initially bare Au(100), after adsorbing 0.7 Cl per nm², 1.34 nm² cell by r²SCAN+rVV10 => number of broken back bonds in the cell 0
I-exchanged Si(110):H (one H per top Si atom) with 4.8 H per nm² converted to I, 1.25 nm² slab cell by r²SCAN+rVV10 => number of broken back bonds in the cell 0